Calculated properties

With r²SCAN, we obtain for YbRuSi3 (I4mm, tetragonal) a shear modulus of 29 GPa and a Young's modulus of 81 GPa. Calculations on W2SiTeSe5 (P2, monoclinic) with r2SCAN+rVV10 yield a shear modulus of 14 GPa and a Young's modulus of 36 GPa. Calculations on Zn6Mn5Ge3N14 (P3, trigonal) with r²SCAN yield a shear modulus of 59 GPa and a Young's modulus of 158 GPa. With r2SCAN+rVV10, we obtain for Cs4Zn2SnGeTe8 (F222, orthorhombic) a shear modulus of 6 GPa and a Young's modulus of 16 GPa. Calculations on PbBiSbTe (R3m, rhombohedral) with r²SCAN yield a shear modulus of 18 GPa and a Young's modulus of 44 GPa. Calculations on BaTi2VCo3Sb4 (R3m, rhombohedral) with r²SCAN yield a shear modulus of 52 GPa and a Young's modulus of 131 GPa. With r2SCAN+rVV10, we obtain for Ba2HfNbO6 (Fm-3m, cubic) a shear modulus of 100 GPa and a Young's modulus of 255 GPa. With r²SCAN, we obtain for cobalt sulfarsenide (Pbca, orthorhombic) a shear modulus of 114 GPa and a Young's modulus of 271 GPa. With r²SCAN, we obtain for Mn7Ni4Al5 (P4mm, tetragonal) a shear modulus of 76 GPa and a Young's modulus of 184 GPa. With r²SCAN, we obtain for Sc3C4 (P4/n, tetragonal) a shear modulus of 88 GPa and a Young's modulus of 218 GPa. With r2SCAN+D4, we obtain for W2SeS3 (P-6m2, hexagonal) a shear modulus of 40 GPa and a Young's modulus of 97 GPa. Calculations on Ag2MgSnSe4 (I-4, tetragonal) with r²SCAN yield a shear modulus of 13 GPa and a Young's modulus of 36 GPa. Calculations on Ta9C5 (R-3m, rhombohedral) with PBEsol yield a shear modulus of 152 GPa and a Young's modulus of 385 GPa. Calculations on Tc3N (P63/mmc, hexagonal) with r²SCAN yield a shear modulus of 177 GPa and a Young's modulus of 455 GPa. With r²SCAN, we obtain for Ba2MoO5 (P4mm, tetragonal) a shear modulus of 23 GPa and a Young's modulus of 60 GPa. With r2SCAN+U, we obtain for SrMn(CO3)2 (R-3c) a shear modulus of 25 GPa and a Young's modulus of 69 GPa. With r2SCAN+U, we obtain for Zn2Ni3O8 (R-3m, rhombohedral) a shear modulus of 55 GPa and a Young's modulus of 147 GPa. With r²SCAN, we obtain for Nd3Th4N7 (R3, rhombohedral) a shear modulus of 92 GPa and a Young's modulus of 234 GPa. With r²SCAN, we obtain for Co3NiB4 (Pm, monoclinic) a shear modulus of 151 GPa and a Young's modulus of 390 GPa. With r²SCAN, we obtain for Ni2GaAl2 (P-3m1) a shear modulus of 94 GPa and a Young's modulus of 232 GPa. Calculations on La2Ni2In (P4/mbm, tetragonal) with r²SCAN yield a shear modulus of 27 GPa and a Young's modulus of 71 GPa. With r2SCAN+rVV10, we obtain for BiScO4 (Cmmm, orthorhombic) a shear modulus of 79 GPa and a Young's modulus of 206 GPa. With r2SCAN+U, we obtain for gamma′-vanadium(V) oxide a shear modulus of 21 GPa and a Young's modulus of 52 GPa. With r2SCAN+U, we obtain for Ba2MoO4 (Immm, orthorhombic) a shear modulus of 60 GPa and a Young's modulus of 154 GPa. Calculations on Ho2Ir (Pnma) with r²SCAN yield a shear modulus of 19 GPa and a Young's modulus of 53 GPa. Calculations on La3Al (Pm-3m, cubic) with r2SCAN+rVV10 yield a shear modulus of 20 GPa and a Young's modulus of 52 GPa. With r2SCAN+D4, we obtain for CdZrTe2I2 (P-3m1, trigonal) a shear modulus of 12 GPa and a Young's modulus of 30 GPa. With r²SCAN, we obtain for NaB3Se5 (Pna21) a shear modulus of 12 GPa and a Young's modulus of 33 GPa. With r2SCAN+rVV10, we obtain for LuCuZn2Te4 (R3m, rhombohedral) a shear modulus of 26 GPa and a Young's modulus of 67 GPa. With r²SCAN, we obtain for Nb2Ge (Pmmn) a shear modulus of 66 GPa and a Young's modulus of 177 GPa. With r2SCAN+rVV10, we obtain for InBP2 (I-42d, tetragonal) a shear modulus of 69 GPa and a Young's modulus of 170 GPa. With r²SCAN, we obtain for LuCuO2 (Pnma, orthorhombic) a shear modulus of 50 GPa and a Young's modulus of 132 GPa.